| Compound | Functional | Newly formed Sc–H bond distance in product 1 [Å] | Mayer bond order of the first product's new scandium–hydrogen bond | q_Hirshfeld(Sc) in product 1 [e] | new Al–C bond length in the second product [Å] | MBO(Al–C) for the new bond in the second product | net charge on Al in the second product from Hirshfeld population analysis [e] |
|---|---|---|---|---|---|---|---|
| the gas-phase ligand exchange ScCp3 + AlH3 → ScHCp2 + AlH2Cp | ωB97X-D3(BJ) | 1.82 | 0.96 | 0.40 | 2.23 | 1.88 | 0.40 |